Computed values

Calculations on a (11-20)-oriented film of BaAuGa2 (about 9 Å thick (on the ordered crystal's own axes)) with DFT-PBEsol yield a density of states within about 0.2 eV of the Fermi level of 0.534 states/eV per atom.
Calculations on the EuGe2-type barium disilicide(10-11) surface (11.6 Å film) with DFT (r2SCAN) yield a density of states within about 0.2 eV of the Fermi level of 0.398 states/eV per atom.
With HISS, we obtain for the (100) surface of SrPdMnGe2 (I-4m2) (4.3 Å film) a density of states within about 0.2 eV of the Fermi level of 0.373 states/eV per atom, a spin polarisation near the Fermi level of 5.31 % and a largest spin moment on one atom of 4.317 μB.
With HISS, we obtain for the CoPdNi3(010) surface (Cm, No. 8) (7.6 Å film) a density of states within about 0.2 eV of the Fermi level of 0.236 states/eV per atom, a spin polarisation near the Fermi level of -8.49 % and a largest spin moment on one atom of 2.385 μB.
Calculations on the RhPt(110) surface (I41/amd, No. 141) (8.2 Å film) with rev-vdW-DF2 yield a density of states within about 0.2 eV of the Fermi level of 1.979 states/eV per atom.
Calculations on the (100) surface of YCo2Si2 (I4/mmm) (3.8 Å film) with DFT (r2SCAN) yield a density of states within about 0.2 eV of the Fermi level of 0.867 states/eV per atom.
Calculations on the CoNi3(100) surface (Imm2, No. 44) (6.1 Å film) with DFT (r2SCAN) yield a density of states within about 0.2 eV of the Fermi level of 0.980 states/eV per atom, a spin polarisation near the Fermi level of -77.49 % and a largest spin moment on one atom of 2.183 μB.
Calculations on the TaMo3(001) surface (P4/nmm, No. 129) (12.7 Å film) with DFT-PBEsol yield a density of states within about 0.2 eV of the Fermi level of 1.300 states/eV per atom.
Calculations on the (110) surface of Ti6N5 (C2/m) (8.5 Å film) with hybrid DFT (HSE06) yield a density of states within about 0.2 eV of the Fermi level of 0.383 states/eV per atom.
Calculations on the (100) surface of YbAg2Si2 (I4/mmm) (8.3 Å film) with HISS (remark: doubtful) yield a density of states within about 0.2 eV of the Fermi level of 0.281 states/eV per atom.
With HISS, we obtain for ScHfSn (P4/nmm, No. 129) a density of states within about 0.2 eV of the Fermi level of 0.363 states/eV per atom.
With hybrid DFT (HSE06), we obtain for a (11-20)-oriented film of BaRhCu2 (about 8 Å thick (on the ordered crystal's own axes), with Ag for the outermost Cu) a density of states within about 0.2 eV of the Fermi level of 0.418 states/eV per atom.
With r2SCAN+SOC, we obtain for Y2InP (R-3m, No. 166) a density of states within about 0.2 eV of the Fermi level of 0.428 states/eV per atom and a mean Fermi velocity of 5.571 10⁵ m/s.
With r2SCAN+SOC, we obtain for the (100) surface of SrMg4Ga2 (Cmmm) (6.8 Å film) a density of states within about 0.2 eV of the Fermi level of 0.739 states/eV per atom.
Calculations on Ta4C2SbAs (P-6m2, No. 187) with r2SCAN-L yield a density of states within about 0.2 eV of the Fermi level of 0.420 states/eV per atom.
With r2SCAN+rVV10, we obtain for the Sc4IrCoNi2(11-20) surface (R-3m, No. 166) (8.9 Å film) a density of states within about 0.2 eV of the Fermi level of 0.613 states/eV per atom.
With DFT (LDA), we obtain for Zr8Cu (I4/mmm, No. 139) a density of states within about 0.2 eV of the Fermi level of 1.336 states/eV per atom.
Calculations on the Sc4BBr3Cl2(010) surface (C2/m, No. 12) (7.2 Å film) with TM yield a density of states within about 0.2 eV of the Fermi level of 0.613 states/eV per atom.
Calculations on Hf2ZnC (Cmcm) with vdW-DF3-opt1 yield a density of states within about 0.2 eV of the Fermi level of 0.411 states/eV per atom.
Calculations on the RhZnSn(110) surface (F-43m, No. 216) (10.7 Å film) with DFT-PBEsol (remark: doubtful) yield a density of states within about 0.2 eV of the Fermi level of 0.507 states/eV per atom.
With DFT-PBEsol, we obtain for the Sr3PtGa3Ge2(10-10) surface (P-62m, No. 189) (12.4 Å film) a density of states within about 0.2 eV of the Fermi level of 0.544 states/eV per atom.
Calculations on a (110)-oriented film of GdPtSi (about 7 Å thick, with Ni for the outermost Pt) with DFT (r2SCAN) yield a density of states within about 0.2 eV of the Fermi level of 0.612 states/eV per atom, a spin polarisation near the Fermi level of 11.45 % and a largest spin moment on one atom of 6.869 μB.
Calculations on the TaIrRh(10-10) surface (P63/mmc, No. 194) (3.8 Å film) with vdW-DF2 yield a density of states within about 0.2 eV of the Fermi level of 0.809 states/eV per atom.
With r2SCAN+SOC, we obtain for the Ti2TaCu6(10-10) surface (P6/mmm, No. 191) (12.6 Å film) a density of states within about 0.2 eV of the Fermi level of 0.866 states/eV per atom.
With r2SCAN+SOC, we obtain for the (110) surface of CaLaS2 (P4/mmm) (17.2 Å film) a density of states within about 0.2 eV of the Fermi level of 0.305 states/eV per atom.
With DFT-PBEsol, we obtain for the (110) surface of RuPtNi3Al5 (P4mm) (8.4 Å film) a density of states within about 0.2 eV of the Fermi level of 0.523 states/eV per atom.
Calculations on the Mn3Rh(111) surface (Pm-3m, No. 221) (8.2 Å film) with WC yield a density of states within about 0.2 eV of the Fermi level of 1.349 states/eV per atom.
With DFT (r2SCAN), we obtain for Na (Im-3m) a density of states within about 0.2 eV of the Fermi level of 0.442 states/eV per atom and a mean Fermi velocity of 11.21 10⁵ m/s.
With DFT (r2SCAN), we obtain for the Ta3WMo2(110) surface (P4/mmm, No. 123) (4.5 Å film) a density of states within about 0.2 eV of the Fermi level of 1.139 states/eV per atom.
Calculations on h-ditungsten trinitride with HSE12s yield a density of states within about 0.2 eV of the Fermi level of 0.287 states/eV per atom.
With MVS, we obtain for the (110) surface of CoCuAl2 (Fm-3m) (10.2 Å film) a density of states within about 0.2 eV of the Fermi level of 0.581 states/eV per atom.
With r2SCAN+D3(BJ), we obtain for a 2D form of tantalum diselenide (Cmce, No. 64) (1 layer) a density of states within about 0.2 eV of the Fermi level of 0.781 states/eV per atom.